DFT results

4H-silicon carbide, point defect Si_C, 4H polytype, charge +1, spin 1/2, on the quasi-cubic site of C, about C1 symmetry, nucleus: Si with 3 C at 1.85 to 1.87 Å and 1 Si at 2.22 Å, 2.22 Å from the atom with the most spin by PBEsol on HSE06 geometries -> spin density integrated over the atom's Voronoi cell 0.081 electrons
zinc-blende SiGe, point defect Fe_i, an ordered alloy, charge +1, spin 3/2, about C3v symmetry, nucleus: Si with 4 Ge at 2.40 Å, 4.62 Å from the atom with the most spin, mean of 3 alike by r²SCAN on HSE06 geometries -> spin density integrated over the atom's Voronoi cell 0.005 electrons
monoclinic hafnia, point defect Ti_i, charge -1, spin 1/2, about C1 symmetry, nucleus: Hf with 7 O at 2.03 to 2.27 Å, 5.09 Å from the atom with the most spin by PBEsol on HSE06 geometries -> spin density integrated over the atom's Voronoi cell 0.010 electrons
diamond cubic silicon, Au_Si–B_Si, charge +1, spin 1/2, about C3v symmetry, nucleus: Au with 1 B at 2.23 Å and 3 Si at 2.51 Å, part of the defect, 2.23 Å from the atom with the most spin by r²SCAN on HSE06 geometries (remark: sensitive to the k-mesh) -> spin density integrated over the atom's Voronoi cell 0.125 electrons
sinoite (disilicon dinitride oxide), point defect Cu_Si, charge -1, spin 1, about C1 symmetry, nucleus: Cu with 1 O at 1.82 Å and 3 N at 1.87 to 1.91 Å, part of the defect and with the most spin by PBEsol on HSE06 geometries -> spin density integrated over the atom's Voronoi cell 0.830 electrons
β-silicon nitride (space group P63/m), point defect Zn_Si, charge 0, spin 1, about Cs symmetry, nucleus: Zn with 4 N at 1.89 to 1.99 Å, part of the defect, 1.95 Å from the atom with the most spin by DFT-HSE06 -> spin density integrated over the atom's Voronoi cell 0.024 electrons, site-projected net spin of s character (PAW sphere) -0.009 electrons, p-projected spin magnetization within the atom's PAW sphere -0.011 electrons, atomic d spin population ρ_d (PAW sphere) 0.044 electrons
rutile (titania), point defect Fe_Ti, charge 0, spin 2, about D2h symmetry, nucleus: Fe with 6 O at 1.87 to 2.06 Å, part of the defect and with the most spin by r²SCAN on HSE06 geometries -> spin density integrated over the atom's Voronoi cell 3.379 electrons
quartz (silicon dioxide) (space group P3221), point defect Ga_Si, charge 0, spin 1/2, about C1 symmetry, nucleus: Si with 4 O at 1.60 to 1.62 Å, 4.06 Å from the atom with the most spin by PBEsol on HSE06 geometries (remark: HSE06, which gave the structure, may spread the hole too far) -> spin density integrated over the atom's Voronoi cell 0.000 electrons
InGaZnO4 (IGZO) (space group P2/m), point defect Os_Ga, Ga and Zn ordered in rows, charge +3, spin 1, about Cs symmetry, nucleus: O with 1 Ga at 1.93 Å, 1 Os at 2.06 Å and 2 Zn at 2.10 Å, 2.06 Å from the atom with the most spin by r²SCAN on HSE06 geometries -> spin density integrated over the atom's Voronoi cell 0.041 electrons
cubic gallium(III) arsenide, point defect H_i, charge 0, spin 1/2, about C3v symmetry, nucleus: Ga with 4 As at 2.44 to 2.46 Å, 5.86 Å from the atom with the most spin, mean of 3 alike by r²SCAN on HSE06 geometries (remark: this charge is never the stable one) -> spin density integrated over the atom's Voronoi cell 0.014 electrons